Computed values

rev-vdW-DF2 run on oxygen loss from adsorbed CH3O (CH3O* → CH3* + O*) on the Si/Ti-terminated C54-TiSi2(131) slab with bulk axes a < b < c (remark: this method missed its lab check) finished: activation barrier from the adsorbed reactant = 1.42 eV
rev-vdW-DF2 run on dissociation of adsorbed N2H4 into 2 adsorbed NH2 on Ru(10-15) at an acac precoverage of 1.8 nm⁻², 1.69 nm² cell, acac: acetylacetonate (remark: this method missed its lab check on clean surfaces' barriers) finished: activation barrier from the adsorbed reactant = 0.42 eV, reverse activation barrier from the separately adsorbed products = 2.54 eV
r2SCAN+rVV10//rev-vdW-DF2 run on the reaction RhCp(CO)2* → RhCp(CO)* + CO* on Rh(211) precovered with 11.2 H per nm², 1.78 nm² cell (remark: the same calculation in rev-vdW-DF2 missed its lab check on clean surfaces' barriers; an adsorbate's ring lies on the surface, and has nearly left its metal; the slab's lower magnetic state isn't used) finished: activation barrier from the adsorbed reactant = 0.14 eV
r2SCAN+rVV10//rev-vdW-DF2 run on reaction Cu(P(CH3)3)(Cp)* → Cu(Cp)* + P(CH3)3* on Al/Cu-terminated η2-CuAl(001) (axes b < c < a) (remark: the same calculation in rev-vdW-DF2 missed its lab check) finished: activation barrier from the adsorbed reactant = 0.15 eV, energy of the transition state relative to the gas-phase reactant = -1.89 eV